Calculations on bismuth (#129) with PBE+D3(BJ) yield an average band velocity magnitude at E_F of 11.20 10⁵ m/s.